Computed values

Crystal; Space group; expt.; Method; Calculated energy band gap [eV]
Mg5Ta4O15; No. 143; -; DD-RSH-CAM with spin-orbit coupling; 6.7
Cs2Li2Ge4Ta2O15; R32; -; HSE06 hybrid DFT; 5.0
Ga2GeSe4; No. 4; -; r2SCAN+rVV10; 1.5
cubic Y2O3; Ia-3; band gap 5.6 eV (cubic); r2SCAN0; 6.7
SrSn2Se5; Cmcm; -; HSE06 hybrid DFT; 0.7
ZnNiF6; No. 148; -; DD-RSH-CAM with spin-orbit coupling; 6.2
ZnBeSi2N4; No. 26; -; HSE06 hybrid DFT; 5.0
Sr4Zn3Si20; No. 223; -; r2SCAN meta-GGA; 0.0
Lu2Ge2O7 (lutetium pyrogermanate); No. 12; -; r2SCAN+U; 4.5
Sr8Ca8Y7Ru8O45(BO3); No. 1; -; r2SCAN meta-GGA; 1.0
PaO(BO3); P-1; -; HSE06 hybrid DFT; 4.0
Sr2LaSb3O11; No. 201; -; HSE06 hybrid DFT; 0.9
Ag2ZrO3; No. 12; -; HSE06 hybrid DFT; 2.8
Hf2RuPb2; No. 139; -; r2SCAN meta-GGA; 0.0
Ge (germanium); No. 63; -; HSE06 hybrid DFT; 0.7
NbNi2Cu2; No. 63; -; r2SCAN-L; 0.0